DFT results

formula, symmetry, case, method, remark, result
YScTi₂V₂Ir₄, "C222, orthorhombic", -, HSE12s, -, density of states within about 0.4 eV of the Fermi energy 0.557 states/eV per atom
SnGe5, P63mc, "As substituting for Ge (site 4 of 5), 1 in 40", hybrid DFT (HSE06), doubtful: it includes the strain energy of another functional's geometry, energy of substitution 0.38 eV
RuRh₂, "I4/mmm, tetragonal", -, DFT-PBEsol, -, volume per atom 13.4 A^3/atom
Zr₂TiNi₄Si₄, "Imm2, orthorhombic", -, DFT (r2SCAN), -, formation energy per atom -0.88 eV atom⁻¹
Ba₄SSe₃, "R-3m, rhombohedral", "neutral Se vacancy (V_{Se}) (site 2 of 2), 32-atom supercell", DFT (r2SCAN), -, average outward breathing displacement of the defect's nearest neighbours 0.075 Å; maximum displacement of a host atom from its unrelaxed position 0.078 Å
MoWFe₄Pt₆, "I4/mmm, tetragonal", -, EAM (force field), -, polycrystalline transverse sound velocity 1.727 km/s; elastic-constant Debye temperature TD 241.4 K
HfTiSSe₃, "Pm, monoclinic", "nanosheet, layer count 1", rVV10, -, density of states within about 0.2 eV of the Fermi energy 0.165 states/eV per atom
TiMo₃STe₇, "Pm, monoclinic", "Cl substitutional on Te (Cl_{Te}) (site 1 of 7), 1 out of 14", rVV10, -, lattice constant a 6.202 Å; lattice constant b 3.558 Å; lattice parameter c 13.81 Å; ⟨d⟩ from the doped site to its 3 NNs 2.526 Å; per-atom volume change ΔV/V0 -2.439 %
Sr₃Mg₂, "P4/mbm, tetragonal", "Zr substitutional on Sr (Zr_{Sr}) (4-fold site), 1 out of 18", hybrid DFT (HSE06), -, density of states within about 0.4 eV of the Fermi energy 0.888 states/eV per atom
SrPdZn, "Pnma, orthorhombic", -, hybrid DFT (HSE06), -, formation energy per atom -0.62 eV atom⁻¹
Hf₄Pd, "I4/mmm, tetragonal", "Zr substitutional on Hf (Zr_{Hf}) (13-fold site), 1 out of 20", DFT-PBEsol, -, density of states within about 0.4 eV of the Fermi energy 1.011 states/eV per atom
γ-Ba₄Ta₂O₉, "P6₃/m, hexagonal", "Rb substitutional on Ba (Rb_{Ba}) (site 3 of 3), 1 out of 8", PBE0, -, theoretical largest eigenvalue gap in the neighborhood of the Fermi level 4.560 eV; total spin magnetic moment of the cell 1 μB; maximum spin magnetic moment on a single atom 0.269 μB
RbSbS₂, "P-1, triclinic", "neutral interstitial Sb (Sbᵢ), relative to the pure elements, supercell of 32 atoms", SOGGA, doubtful: it includes the strain energy of another functional's geometry, ΔEf 1.77 eV
Bi₂SSe₂, "Pnma, orthorhombic", "(0 0 1) surface plane, 11.2 Å thick film", hybrid DFT (HSE06), -, ionization potential 5.93 eV
MgSbSe₃, "R-3, rhombohedral", -, CAM-B3LYP, -, strong-absorption onset (α = 10 μm⁻¹) 4.751 eV; reflectivity R(λ = 589 nm) 17.50 %; optical constant n at 589 nm 2.438; optical extinction coefficient at a wavelength of 589 nm 0.000; optical constant n at 193 nm 2.675; optical extinction coefficient at a wavelength of 193 nm 0.770
NiAs-type SnCu, -, "rhenium-on-tin substitution, 1 of 16 replaced", DFT (r2SCAN), doubtful, energy of substitution 3.61 eV